DFT results

Task: estimate the HSE06 result for Ag5Al9Pd in R3 (+3.6% biaxial strain in the (10-10) plane).
Answer: calculated band gap 0.00 eV

Q: What does HSE06 give for CoHg4Y5 in P4/mmm (at 0.5 GPa)?
A: The net magnetic moment μ is 0.07 μB/atom.

Task: estimate the PBEsol result for FeNiPt2 in P-1.
Answer: lowest zone-center optical phonon frequency (negative if imaginary) 73.54 cm^-1

Task: estimate the HSE06 result for Ti3Pt in Cmcm (remark: doubtful: it relaxed to a cell whose proportions differ from the given one's by over 8%; without LO-TO splitting).
Answer: highest Γ-point phonon frequency 296 cm^-1

Q: What does rSCAN give for Pb3ZrTi2O9 in P4/mmm?
A: The effective mass of electrons is 0.79 m0.

Task: estimate the LDA result for Fe4CoAl2 in R-3m (at 2 GPa).
Answer: atomic volume 10.7 Å³/atom

Q: What does r²SCAN give for BrCdCl2Rb in P4/mmm (+2% uniaxial strain along [001], other dimensions held)?
A: The calculated band gap is 2.07 eV.

Task: estimate the r²SCAN result for MnB4 in Immm (+1.5% biaxial strain in the (001) plane, other dimensions held).
Answer: net magnetic moment μ 0.13 μB/atom

Task: estimate the r²SCAN result for CoHf3Ni2Si3 in P3m1 (+4.5% uniaxial strain along [0001]).
Answer: length of lattice vector a 3.880 Å, c-axis length 11.29 Å, density ρ 8.976 g/cc, ⟨d_NN⟩ 2.435 Å, minimum first-shell coordination distance d_min of Ni 2.365 Å and maximum first-shell Ni–neighbour separation r_max 3.286 Å

Task: estimate the r²SCAN+D3(BJ) result for N9Sb in R-3 (at 2 GPa).
Answer: median energy of optical transitions 5.730 eV

Q: What does WC give for Cd3Se5Zn2 in Imm2 (remark: doubtful: it includes the strain energy of another functional's geometry)?
A: The formation energy from the elements is -0.60 eV per atom.

Task: estimate the PET-OMat-S (machine-learned potential) result for Cd5Se2Te3 in Immm.
Answer: atomic volume 26.8 Å³/atom

Q: What does PBEsol+SOC give for Fe6InSi in R-3m (spins ferromagnetic)?
A: The electronic density of states near the Fermi level (within about 0.2 eV) is 0.806 states/eV per atom, the largest single-site spin moment (m_max) is 2.426 μ_B and the maximum absolute site-resolved orbital moment m_orb is 0.049 μ_B.

Task: estimate the MACE-MPA-0 (machine-learned potential) result for Ba4Co in Fdd2 (remark: without LO-TO splitting).
Answer: highest Γ-point phonon frequency 93 cm^-1

Q: What does HSE06 give for CuCd2InS4 in Cm?
A: The calculated direct gap E_g,dir is 1.135 eV and the median energy of optical transitions is 6.393 eV.

Q: What does Stillinger-Weber (force field) give for Cd3SSe5Zn3 in Cm?
A: The atomic volume is 24.7 Å³/atom.